low-density amorphous InGaZnO4 (4.75 g/cm³), O atom (bonded to 1 In, 1 Ga and 1 Zn; 3.44 Å from the defect) at interstitial H (charge -1; as H on metal; nearest metals In at 1.8 Å, Ga at 3.0 Å, Ga at 3.0 Å, In at 3.0 Å and Zn at 3.1 Å); LAK on r²SCAN geometries (remark: such values missed their lab check; a learned potential made the glass; usually not the lowest form at this charge); C_Q (e²qQ/h) of ¹⁷O: 4.99 MHz